HSE06 hybrid DFT run on NbW2 (Cmmm), (100) surface plane, 4.8 Å thin film finished: work function Φ = 3.90 eV